First-principles data

Q: What does ωB97M-V/C-PCM//B3LYP-D4 give for the aqueous cleavage of the Si-N bond of Si(NH2)3-NHSiF3 (a cluster model of silicon nitride) by F⁻ (3 further explicit waters, etchant at 1 mol/L, associative path) (remark: this method missed its lab check)?
A: The reactant-complex free energy at 25 °C, referenced to the free reactants is 30.7 kJ mol⁻¹, the activation free energy from the separated reactants to the first transition state (Si–F bond formation) at 25 °C is 56.3 kJ mol⁻¹, the ΔG of the adduct intermediate with respect to the separate reactants at 25 °C is 41.0 kJ mol⁻¹, the G_rel(TS2) at 25 °C (Si–N bond rupture, isolated reactants = 0) is 79.1 kJ mol⁻¹ and the ΔG of the product complex vs. separated reactants (25 °C) is 21.6 kJ mol⁻¹.

Q: What does r2SCAN-D4/SMD//B3LYP-D4 give for B–O bond cleavage in B(OH)2-OSi(OH)3 (a borosilicate glass cluster model) by H3PO4 in aqueous solution (explicit solvation by 3 further H2O, 1 mol dm⁻³ etchant, by an associative mechanism) (remark: this method missed its lab check)?
A: The reactant-complex free energy at 25 °C, referenced to the free reactants is 7.8 kJ mol⁻¹, the activation free energy from the separated reactants to the first transition state (B–O bond formation) at 25 °C is 28.2 kJ mol⁻¹, the ΔG of the adduct intermediate with respect to the separate reactants at 25 °C is 18.1 kJ mol⁻¹, the free energy of the second transition state (B–O bond breaking and hydrogen transfer) with respect to the isolated reactants at 25 °C is 40.7 kJ mol⁻¹ and the ΔG of the product complex vs. separated reactants (25 °C) is 17.4 kJ mol⁻¹.

Q: What does ωB97M-V/SMD//B3LYP-D4 give for acidic Si–O hydrolysis (cluster: Si(OH)3-OSiF3, model for: SiO2, etchant: aq. H3O⁺) (explicit solvation by 3 further H2O, 1 mol dm⁻³ etchant, by an associative mechanism) (remark: this method missed its lab check; probably too high, as the hydronium must stay beside the bond)?
A: The reactant-complex free energy at 25 °C, referenced to the free reactants is 30.6 kJ mol⁻¹, the activation free energy from the separated reactants to the first transition state (Si–O bond formation) at 25 °C is 63.6 kJ mol⁻¹, the ΔG of the adduct intermediate with respect to the separate reactants at 25 °C is 62.4 kJ mol⁻¹, the free energy of the second transition state (Si–O bond breaking and hydrogen transfer) with respect to the isolated reactants at 25 °C is 80.1 kJ mol⁻¹ and the ΔG of the product complex vs. separated reactants (25 °C) is 47.9 kJ mol⁻¹.

Task: estimate the LC-ωPBE-D3(BJ)/SMD//B3LYP-D4 result for aqueous-phase Si–H scission by HF2⁻ in the SiH(SiH3)2-H cluster model of Si (explicit solvation by 2 further H2O, 1 mol dm⁻³ etchant, by an associative mechanism) (remark: this method missed its lab check).
Answer: reactant-complex free energy at 25 °C, referenced to the free reactants 29.6 kJ mol⁻¹, activation free energy from the separated reactants to the first transition state (Si–F bond formation) at 25 °C 74.8 kJ mol⁻¹, ΔG of the adduct intermediate with respect to the separate reactants at 25 °C 69.8 kJ mol⁻¹, Gibbs free energy of TS2 (Si–H bond cleavage with H transfer) relative to the separated reactants at 25 °C 82.5 kJ mol⁻¹ and ΔG of the product complex vs. separated reactants (25 °C) -39.0 kJ mol⁻¹

Q: What does LC-ωPBE-D3(BJ)/SMD//B3LYP-D4 give for OH⁻-mediated cleavage of the Si–O bond of SiF2-O in cyclic SiF2O(SiH2O), a molecular model of strained SiO2, in water (explicit solvation by 3 further H2O, 1 mol dm⁻³ etchant, by an associative mechanism) (remark: this method missed its lab check)?
A: The reactant-complex free energy at 25 °C, referenced to the free reactants is 38.5 kJ mol⁻¹, the ΔG of the adduct intermediate with respect to the separate reactants at 25 °C is -116.7 kJ mol⁻¹, the G_rel(TS2) at 25 °C (Si–O bond rupture, isolated reactants = 0) is -108.2 kJ mol⁻¹ and the ΔG of the product complex vs. separated reactants (25 °C) is -174.0 kJ mol⁻¹.

Task: estimate the r2SCAN-D4/SMD//B3LYP-D4 result for the reaction in water of the OH⁻ anion with the silicon nitride model compound Si(NH2)2F-NH2 to break the Si–N bond (explicit solvation by 3 further H2O, 1 mol dm⁻³ etchant, by an associative mechanism) (remark: this method missed its lab check).
Answer: reactant-complex free energy at 25 °C, referenced to the free reactants 25.9 kJ mol⁻¹, activation free energy ΔG‡ from the isolated reactants to TS1 at 25 °C (H transfer with formation of the Si-O bond) 57.7 kJ mol⁻¹, ΔG of the first intermediate (adduct) vs. separated reactants at 25 °C -0.9 kJ mol⁻¹, ΔG of TS2 vs. separated reactants (H transfer, 25 °C) -0.9 kJ mol⁻¹, relative Gibbs energy of the adduct INT2 (25 °C, separated reactants as zero) -10.9 kJ mol⁻¹ and relative Gibbs energy of intermediate 3 (adduct, 25 °C, separated reactants = 0) -12.2 kJ mol⁻¹

Task: estimate the ωB97M-V/SMD//B3LYP-D4 result for the aqueous Ge(SiH3)3-SiH3 + HF reaction (Ge–Si cleavage, SiGe cluster model) (direct reaction in 1 M etchant without forming an adduct, 3 extra explicit solvent waters) (remark: this method missed its lab check).
Answer: reactant-complex free energy at 25 °C, referenced to the free reactants 31.9 kJ mol⁻¹, G_rel of the TS (Ge–F formation + Ge–Si scission + 4 H transfers, 25 °C, zero at isolated reactants) 202.8 kJ mol⁻¹ and ΔG of the product complex vs. separated reactants (25 °C) 33.4 kJ mol⁻¹

Task: estimate the ωB97M-V/SMD//B3LYP-D4 result for the attack of H3PO4(aq) that breaks the Si–N bond of Si(NHSiH3)F2-NHSiH3 (a cluster representing silicon nitride) (explicit solvation by 3 further H2O, 1 mol dm⁻³ etchant, by an associative mechanism) (remark: this method missed its lab check).
Answer: reactant-complex free energy at 25 °C, referenced to the free reactants 29.0 kJ mol⁻¹, activation free energy from the separated reactants to the first transition state (Si–O bond formation) at 25 °C 33.3 kJ mol⁻¹, ΔG of the first intermediate (adduct) vs. separated reactants at 25 °C 31.6 kJ mol⁻¹, free energy of the second transition state (2 hydrogen transfers) with respect to the isolated reactants at 25 °C 35.4 kJ mol⁻¹, relative Gibbs energy of the adduct INT2 (25 °C, separated reactants as zero) -2.7 kJ mol⁻¹ and ΔG‡ for Si-N bond cleavage via TS3 measured from the separated reactants at 25 °C 12.2 kJ mol⁻¹

Q: What does ωB97M-V/C-PCM//B3LYP-D4 give for the aqueous-phase F⁻ attack that cleaves the Si–N bond of the SiN_x model cluster Si(NH2)2F-NHSiH3 (1 further explicit water, etchant at 1 mol/L, associative path) (remark: this method missed its lab check; with so few waters the separated reactants lie too high, so the etchant seems too reactive)?
A: The reactant-complex free energy at 25 °C, referenced to the free reactants is 13.8 kJ mol⁻¹, the activation free energy from the separated reactants to the first transition state (Si–F bond formation) at 25 °C is 25.7 kJ mol⁻¹, the ΔG of the adduct intermediate with respect to the separate reactants at 25 °C is -27.6 kJ mol⁻¹, the free energy of the second transition state (Si–N bond breaking and hydrogen transfer) with respect to the isolated reactants at 25 °C is 71.3 kJ mol⁻¹ and the ΔG of the product complex vs. separated reactants (25 °C) is -46.1 kJ mol⁻¹.

Task: estimate the r2SCAN-D4/SMD//B3LYP-D4 result for the reaction in which H2O2 in water oxidizes the germanium–silicon bond of the SiGe model cluster GeH(SiH3)F-SiH3 (stepwise oxidative pathway, 1 M etchant, 3 added explicit waters) (remark: this method missed its lab check).
Answer: reactant-complex free energy at 25 °C, referenced to the free reactants 22.6 kJ mol⁻¹, Gibbs energy at 25 °C of intermediate 1 (bond not yet cleaved) with respect to the infinitely separated reactants 61.7 kJ mol⁻¹, ΔG of IM2 relative to isolated reactants at 25 °C (bond broken, vacated site empty) 62.0 kJ mol⁻¹, Gibbs energy of the third transition state relative to the separated reactants (Ge-O forms, O-O breaks and 2 H transfers, 25 °C) 85.9 kJ/mol and ΔG of the product complex vs. separated reactants (25 °C) -418.5 kJ mol⁻¹

Task: estimate the ωB97M-V/SMD//B3LYP-D4 result for the aqueous cleavage of the Si-C bond of Si(OH)3-CH(SiH3)2 (a cluster model of SiC or SiCO) by HF (3 further explicit waters, etchant at 1 mol/L, associative path) (remark: this method missed its lab check).
Answer: reactant-complex free energy at 25 °C, referenced to the free reactants 18.4 kJ mol⁻¹, activation free energy from the separated reactants to the first transition state (Si–F bond formation) at 25 °C 57.5 kJ mol⁻¹, ΔG of the adduct intermediate with respect to the separate reactants at 25 °C 53.4 kJ mol⁻¹, ΔG(TS2) vs. separated reactants (Si–C scission, 2 H transfers, 25 °C) 134.8 kJ mol⁻¹ and ΔG of the product complex vs. separated reactants (25 °C) -78.7 kJ mol⁻¹

Task: estimate the r2SCAN-D4/SMD//B3LYP-D4 result for Ge-N scission by OH⁻ at an oxidized Ge nitride surface (aqueous, cluster model Ge(OH)3-NHGe(OH)3) (explicit solvation by 3 further H2O, 1 mol dm⁻³ etchant, by an associative mechanism) (remark: this method missed its lab check).
Answer: reactant-complex free energy at 25 °C, referenced to the free reactants -25.8 kJ mol⁻¹, activation free energy ΔG‡ from the isolated reactants to TS1 at 25 °C (H transfer with formation of the Ge-O bond) -8.1 kJ mol⁻¹, ΔG of the first intermediate (adduct) vs. separated reactants at 25 °C -25.1 kJ mol⁻¹, ΔG of TS2 vs. separated reactants (H transfer, 25 °C) -9.8 kJ mol⁻¹, relative Gibbs energy of the adduct INT2 (25 °C, separated reactants as zero) -32.1 kJ mol⁻¹ and Gibbs free energy of TS3 (H transfer) relative to the separated reactants at 25 °C -22.9 kJ mol⁻¹

Task: estimate the DLPNO-CCSD(T)/CBS//B3LYP-D4 plus ωB97M-V/SMD solvation result for the aqueous oxidation of the Si-C bond of SiF3-CH3 (a cluster model of a low-k organosilicate) by HO2⁻ (stepwise oxidative pathway, 1 M etchant, 3 added explicit waters) (remark: this method missed its lab check).
Answer: reactant-complex free energy at 25 °C, referenced to the free reactants 34.3 kJ mol⁻¹, ΔG of the adduct intermediate with respect to the separate reactants at 25 °C -20.3 kJ mol⁻¹, Gibbs energy of the second transition state relative to the separated reactants (Si-O forms, C-O forms, Si-C breaks, O-O breaks and H transfer, 25 °C) 62.3 kJ/mol and ΔG of the product complex vs. separated reactants (25 °C) -391.0 kJ mol⁻¹

Task: estimate the ωB97M-V/SMD//B3LYP-D4 result for the wet-etch reaction in which aqueous F⁻ breaks the Si-Si bond of silicon modeled as a Si(SiH3)2(OH)-SiH3 cluster (explicit solvation by 2 further H2O, 1 mol dm⁻³ etchant, by an associative mechanism) (remark: this method missed its lab check).
Answer: reactant-complex free energy at 25 °C, referenced to the free reactants 0.2 kJ mol⁻¹, activation free energy from the separated reactants to the first transition state (Si–F bond formation) at 25 °C 31.8 kJ mol⁻¹, ΔG of the first intermediate (adduct) vs. separated reactants at 25 °C 16.5 kJ mol⁻¹, Gibbs energy change from the separated reactants to transition state 2 (Si–Si bond scission) at 25 °C 44.9 kJ mol⁻¹, ΔG(separated reactants → Int2) at 25 °C, with the bond cleaved and a new substituent on the central atom 38.7 kJ mol⁻¹ and ΔG of the product complex vs. separated reactants (25 °C) -69.1 kJ mol⁻¹

Task: estimate the ωB97M-V/C-PCM//B3LYP-D4 result for the aqueous SiH2(GeH3)-GeH3 + HF + H3O⁺ reaction (Si–Ge cleavage, SiGe cluster model) (direct reaction with 1 M pre-associated etchant without forming an adduct, 3 extra explicit solvent waters) (remark: this method missed its lab check).
Answer: reactant-complex free energy at 25 °C, referenced to the free reactants 47.7 kJ mol⁻¹, G_rel of the TS (Si–F formation + Si–Ge scission + 3 H transfers, 25 °C, zero at isolated reactants) 157.1 kJ mol⁻¹ and ΔG of the product complex vs. separated reactants (25 °C) -22.9 kJ mol⁻¹

Q: What does PBE0-D3(BJ)/SMD//B3LYP-D4 give for the aqueous Ge(OH)3-OGe(OH)3 + HBr reaction (Ge–O cleavage, GeO2 cluster model) (associative mechanism, 3 additional explicit waters, preformed etchant complex at 1 mol/L) (remark: this method missed its lab check)?
A: The reactant-complex free energy at 25 °C, referenced to the free reactants is -6.1 kJ mol⁻¹, the activation free energy from the separated reactants to the first transition state (Ge–Br bond formation) at 25 °C is 32.4 kJ mol⁻¹, the ΔG of the first intermediate (adduct) vs. separated reactants at 25 °C is 20.9 kJ mol⁻¹, the relative Gibbs energy of the adduct INT2 (25 °C, separated reactants as zero) is 23.6 kJ mol⁻¹, the ΔG‡ for Ge-O bond cleavage via TS3 measured from the separated reactants at 25 °C is 38.9 kJ mol⁻¹ and the ΔG of the product complex vs. separated reactants (25 °C) is 16.3 kJ mol⁻¹.

Q: What does ωB97M-V/SMD//B3LYP-D4 give for the reaction in water of the OH⁻ anion with the silicon nitride model compound Si(NH2)2F-NHSiH3 to break the Si–N bond (explicit solvation by 2 further H2O, 1 mol dm⁻³ etchant, by an associative mechanism) (remark: this method missed its lab check)?
A: The reactant-complex free energy at 25 °C, referenced to the free reactants is 27.5 kJ mol⁻¹, the activation free energy ΔG‡ from the isolated reactants to TS1 at 25 °C (H transfer with formation of the Si-O bond) is 49.4 kJ mol⁻¹, the ΔG of the first intermediate (adduct) vs. separated reactants at 25 °C is -13.4 kJ mol⁻¹, the ΔG of TS2 vs. separated reactants (H transfer, 25 °C) is 23.3 kJ mol⁻¹, the relative Gibbs energy of the adduct INT2 (25 °C, separated reactants as zero) is 19.1 kJ mol⁻¹ and the Gibbs free energy change from the isolated reactants to the third transition state (coupled Si-N cleavage and H transfer) at 25 °C is 22.2 kJ mol⁻¹.

Q: What does r2SCAN-D4/SMD//B3LYP-D4 give for the Si–Si bond-breaking reaction between OH⁻ and SiH2(OH)-Si(GeH3)3, a cluster model for SiGe, in water (explicit solvation by 3 further H2O, 1 mol dm⁻³ etchant, by an associative mechanism) (remark: this method missed its lab check)?
A: The reactant-complex free energy at 25 °C, referenced to the free reactants is -14.5 kJ mol⁻¹, the activation free energy from the separated reactants to the first transition state (Si–O bond formation) at 25 °C is 38.1 kJ mol⁻¹, the ΔG of the first intermediate (adduct) vs. separated reactants at 25 °C is 15.7 kJ mol⁻¹, the ΔG(separated reactants → Int2) at 25 °C, with the bond cleaved and a new substituent on the central atom is -33.4 kJ mol⁻¹, the Gibbs free energy of TS3 (H transfer) relative to the separated reactants at 25 °C is -28.3 kJ mol⁻¹ and the ΔG of the product complex vs. separated reactants (25 °C) is -90.7 kJ mol⁻¹.

Task: estimate the ωB97M-V/SMD//B3LYP-D4 result for the aqueous cleavage of the Si-O bond of Si(OH)2-O in the ring Si(OH)2O(Si(OH)2O) (a cluster model of strained SiO2) by HF2⁻ (explicit solvation by 3 further H2O, 1 mol dm⁻³ etchant, by an associative mechanism) (remark: this method missed its lab check).
Answer: reactant-complex free energy at 25 °C, referenced to the free reactants -5.0 kJ mol⁻¹, activation free energy from the separated reactants to the first transition state (Si–F bond formation) at 25 °C 11.6 kJ mol⁻¹, ΔG of the adduct intermediate with respect to the separate reactants at 25 °C -42.4 kJ mol⁻¹, free energy of the second transition state (Si–O bond breaking and hydrogen transfer) with respect to the isolated reactants at 25 °C -39.2 kJ mol⁻¹ and ΔG of the product complex vs. separated reactants (25 °C) -100.9 kJ mol⁻¹

Q: What does ωB97M-V/SMD//B3LYP-D4 give for the aqueous cleavage of the Ge-O bond of Ge(GeH3)3-OGeH3 (a cluster model of germanium's native oxide) by OH⁻ (3 further explicit waters, etchant at 1 mol/L, associative path) (remark: this method missed its lab check)?
A: The reactant-complex free energy at 25 °C, referenced to the free reactants is 27.8 kJ mol⁻¹, the activation free energy ΔG‡ from the isolated reactants to TS1 at 25 °C (H transfer with formation of the Ge-O bond) is 34.4 kJ mol⁻¹, the ΔG of the adduct intermediate with respect to the separate reactants at 25 °C is 31.7 kJ mol⁻¹ and the ΔG of the product complex vs. separated reactants (25 °C) is 19.4 kJ mol⁻¹.

Task: estimate the ωB97M-V/SMD//B3LYP-D4 result for the aqueous-phase reaction Si(GeH3)2(OH)-SiH3 + H2O (Si–Si cleavage, SiGe cluster model) (direct reaction in pure water with 3 more waters included explicitly, no intermediate adduct) (remark: this method missed its lab check).
Answer: reactant-complex free energy at 25 °C, referenced to the free reactants 14.1 kJ mol⁻¹, Gibbs energy of activation Δ‡G at 25 °C for step 1 (silicon–oxygen bond formation, silicon–silicon bond cleavage and hydrogen transfer) referenced to the separated reactants 104.8 kJ mol⁻¹, G(intermediate) − G(separated reactants) at 25 °C (bond broken, new group on the center) 94.3 kJ mol⁻¹, ΔG of TS2 vs. separated reactants (H transfer, 25 °C) 98.5 kJ mol⁻¹ and ΔG of the product complex vs. separated reactants (25 °C) -76.7 kJ mol⁻¹

Q: What does DLPNO-CCSD(T)/CBS//B3LYP-D4 plus ωB97M-V/SMD solvation give for the aqueous cleavage of the Al-O bond of Al(OH)2(H2O)-OSi(OH)3 (a cluster model of a silicate of Al) by HF2⁻ (3 further explicit waters, etchant at 1 mol/L, a path on which the metal first binds the new group) (remark: this method missed its lab check; includes the metal's uptake of water; the metal may hold too few waters; forms with a further bridge, which can be much lower, were left out)?
A: The reactant-complex free energy at 25 °C, referenced to the free reactants is -1.9 kJ mol⁻¹, the activation free energy ΔG‡ from the isolated reactants to TS1 at 25 °C (H transfer with formation of the Al-F bond) is 11.8 kJ mol⁻¹, the free energy of intermediate 1 (bond not yet cleaved, new ligand other than water bound to the metal) at 25 °C with respect to the separated reactants is -46.5 kJ mol⁻¹, the relative free energy of TS2 at 25 °C (Al-F bond formation, separated reactants taken as zero) is -21.8 kJ mol⁻¹, the G(INT2) − G(separated reactants) at 25 °C (bond intact, new non-aqua ligand on the metal) is -89.0 kJ mol⁻¹ and the Gibbs free energy change at 25 °C from the separated reactants to the third transition state (3 H transfers) is -19.2 kJ mol⁻¹.

Task: estimate the r2SCAN-D4/SMD//B3LYP-D4 result for the aqueous cleavage of the Si-O bond of Si(OSiH3)(OH)2-OH (a cluster model of SiO2) by HF with H3O⁺ (3 further explicit waters, etchant at 1 mol/L, its parts already together, associative path) (remark: this method missed its lab check).
Answer: reactant-complex free energy at 25 °C, referenced to the free reactants 24.1 kJ mol⁻¹, ΔG(separated reactants → TS1) for Si-F formation with 3 H transfers at 25 °C 59.5 kJ mol⁻¹, ΔG of the adduct intermediate with respect to the separate reactants at 25 °C 18.5 kJ mol⁻¹, G_rel(TS2) at 25 °C (Si–O bond rupture, isolated reactants = 0) 28.4 kJ mol⁻¹ and ΔG of the product complex vs. separated reactants (25 °C) -7.0 kJ mol⁻¹

Task: estimate the ωB97M-V/SMD//B3LYP-D4 result for breaking of the Si–O bond in the SiO2 model compound Si(OSiH3)(OH)2-OSiH3 by HF combined with HCl under aqueous conditions (associative mechanism, 3 additional explicit waters, preformed etchant complex at 1 mol/L) (remark: this method missed its lab check).
Answer: reactant-complex free energy at 25 °C, referenced to the free reactants 14.5 kJ mol⁻¹, ΔG(separated reactants → TS1) for Si-F formation with 3 H transfers at 25 °C 58.9 kJ mol⁻¹, ΔG of the first intermediate (adduct) vs. separated reactants at 25 °C 20.9 kJ mol⁻¹, relative Gibbs energy of the adduct INT2 (25 °C, separated reactants as zero) 38.9 kJ mol⁻¹, relative Gibbs energy of intermediate 3 (adduct, 25 °C, separated reactants = 0) 34.4 kJ mol⁻¹ and ΔG(TS4) vs. separated reactants (Si–O cleavage, 25 °C) 35.0 kJ mol⁻¹

Q: What does ωB97M-V/SMD//B3LYP-D4 give for the wet-etch step in which aqueous F⁻ breaks the Zr-O bond of the ZrO2 cluster model ZrF3-OZr(OH)3 (microsolvated by 3 extra waters, 1 mol/L etchant, metal binds the entering ligand first) (remark: this method missed its lab check; includes the metal's uptake of water; the metal may hold too few waters; forms with a further bridge, which can be much lower, were left out)?
A: The reactant-complex free energy at 25 °C, referenced to the free reactants is -76.7 kJ mol⁻¹, the activation free energy from the separated reactants to the first transition state (Zr–F bond formation) at 25 °C is -58.2 kJ mol⁻¹, the intermediate free energy referenced to the free reactants (bond not yet broken, entering group other than water bonded to the metal, 25 °C) is -144.7 kJ mol⁻¹, the G_rel(TS2) at 25 °C (Zr–O bond rupture, isolated reactants = 0) is -75.5 kJ mol⁻¹ and the ΔG of the product complex vs. separated reactants (25 °C) is -98.5 kJ mol⁻¹.

Q: What does r2SCAN-D4/SMD//B3LYP-D4 give for the cleavage of the Si–N bond by aqueous HF2⁻ in the Si(NH2)3-N(CH3)2 cluster model of SiCN (explicit solvation by 3 further H2O, 1 mol dm⁻³ etchant, by an associative mechanism) (remark: this method missed its lab check)?
A: The reactant-complex free energy at 25 °C, referenced to the free reactants is -3.7 kJ mol⁻¹, the activation free energy from the separated reactants to the first transition state (Si–F bond formation) at 25 °C is 16.5 kJ mol⁻¹, the ΔG of the adduct intermediate with respect to the separate reactants at 25 °C is -34.1 kJ mol⁻¹, the G_rel(TS2) at 25 °C (Si–N bond rupture, isolated reactants = 0) is -19.4 kJ mol⁻¹ and the ΔG of the product complex vs. separated reactants (25 °C) is -47.0 kJ mol⁻¹.

Task: estimate the r2SCAN-D4/SMD//B3LYP-D4 result for the aqueous cleavage of the Si-As bond of Si(OH)3-AsH2 (a cluster model of arsenic-doped silicon) by OH⁻ (explicit solvation by 3 further H2O, 1 mol dm⁻³ etchant, by an associative mechanism) (remark: this method missed its lab check).
Answer: reactant-complex free energy at 25 °C, referenced to the free reactants -19.3 kJ mol⁻¹, activation free energy ΔG‡ from the isolated reactants to TS1 at 25 °C (H transfer with formation of the Si-O bond) 39.0 kJ mol⁻¹, ΔG of the first intermediate (adduct) vs. separated reactants at 25 °C 4.5 kJ mol⁻¹, ΔG(separated reactants → Int2) at 25 °C, with the bond cleaved and a new substituent on the central atom -45.2 kJ mol⁻¹, Gibbs free energy of TS3 (H transfer) relative to the separated reactants at 25 °C -39.8 kJ mol⁻¹ and ΔG of the product complex vs. separated reactants (25 °C) -85.2 kJ mol⁻¹

Task: estimate the ωB97M-V/C-PCM//B3LYP-D4 result for the attack of HF(aq) that breaks the Si–N bond of SiF3-N(SiH3)2 (a cluster representing silicon nitride) (explicit solvation by 3 further H2O, 1 mol dm⁻³ etchant, by an associative mechanism) (remark: this method missed its lab check).
Answer: reactant-complex free energy at 25 °C, referenced to the free reactants 32.9 kJ mol⁻¹, ΔG(separated reactants → TS1) for Si-F formation with 2 H transfers at 25 °C 44.6 kJ mol⁻¹, ΔG of the first intermediate (adduct) vs. separated reactants at 25 °C 19.3 kJ mol⁻¹, ΔG of TS2 vs. separated reactants (H transfer, 25 °C) 33.6 kJ mol⁻¹, relative Gibbs energy of the adduct INT2 (25 °C, separated reactants as zero) 4.3 kJ mol⁻¹ and free-energy change at 25 °C on going from the isolated reactants to the third transition state (formation of the Si-O bond) 17.7 kJ mol⁻¹

Task: estimate the LC-ωPBE-D3(BJ)/SMD//B3LYP-D4 result for acidic Ga–O hydrolysis (cluster: GaF2(H2O)-OGa(OH)2(H2O), model for: Ga2O3, etchant: aq. H3O⁺) (3 extra explicit H2O, [etchant] = 1 M, hydrolysis pathway) (remark: this method missed its lab check; includes the metal's uptake of water; the metal may hold too few waters; forms with a further bridge, which can be much lower, were left out).
Answer: reactant-complex free energy at 25 °C, referenced to the free reactants -14.9 kJ mol⁻¹, G(TS) − ΣG(isolated reactants) for Ga–O bond cleavage at 25 °C 21.8 kJ mol⁻¹ and ΔG of the product complex vs. separated reactants (25 °C) 5.4 kJ mol⁻¹

Task: estimate the r2SCAN-D4/SMD//B3LYP-D4 result for the aqueous cleavage of the Si-N bond of Si(NH2)3-NH2 (a cluster model of silicon nitride) by HO2⁻ (keeping its O-O bond) (explicit solvation by 3 further H2O, 1 mol dm⁻³ etchant, by an associative mechanism) (remark: this method missed its lab check).
Answer: reactant-complex free energy at 25 °C, referenced to the free reactants 9.9 kJ mol⁻¹, activation free energy from the separated reactants to the first transition state (Si–O bond formation) at 25 °C 43.6 kJ mol⁻¹, ΔG of the first intermediate (adduct) vs. separated reactants at 25 °C 29.2 kJ mol⁻¹, relative Gibbs energy of the adduct INT2 (25 °C, separated reactants as zero) 2.7 kJ mol⁻¹, relative Gibbs energy of intermediate 3 (adduct, 25 °C, separated reactants = 0) 5.5 kJ mol⁻¹ and ΔG‡ for Si-N bond cleavage via TS3 measured from the separated reactants at 25 °C 12.2 kJ mol⁻¹

Q: What does LC-ωPBE-D3(BJ)/SMD//B3LYP-D4 give for the aqueous-phase reaction Si(SiH3)(SnH3)(OH)-SiH3 + H2O (Si–Si cleavage, SiGeSn cluster model) (direct reaction in pure water with 3 more waters included explicitly, no intermediate adduct) (remark: this method missed its lab check)?
A: The reactant-complex free energy at 25 °C, referenced to the free reactants is 12.3 kJ mol⁻¹, the Gibbs energy of activation Δ‡G at 25 °C for step 1 (silicon–oxygen bond formation, silicon–silicon bond cleavage and hydrogen transfer) referenced to the separated reactants is 129.1 kJ mol⁻¹, the G(intermediate) − G(separated reactants) at 25 °C (bond broken, new group on the center) is 110.9 kJ mol⁻¹, the free energy of the second transition state (2 hydrogen transfers) with respect to the isolated reactants at 25 °C is 127.6 kJ mol⁻¹ and the ΔG of the product complex vs. separated reactants (25 °C) is -63.2 kJ mol⁻¹.

Task: estimate the PBE0-D3(BJ)/SMD//B3LYP-D4 result for Si-H bond breaking in Si(OH)F2-H (etchant: HF, solvent: water) (explicit solvation by 3 further H2O, 1 mol dm⁻³ etchant, by an associative mechanism) (remark: this method missed its lab check).
Answer: reactant-complex free energy at 25 °C, referenced to the free reactants 15.2 kJ mol⁻¹, activation free energy ΔG‡ from the isolated reactants to TS1 at 25 °C (H transfer with formation of the Si-F bond) 31.5 kJ mol⁻¹, ΔG of the adduct intermediate with respect to the separate reactants at 25 °C 14.7 kJ mol⁻¹, G(TS2) − G(separated reactants) for Si–H cleavage with 2 H transfers at 25 °C 57.2 kJ mol⁻¹ and ΔG of the product complex vs. separated reactants (25 °C) -57.5 kJ mol⁻¹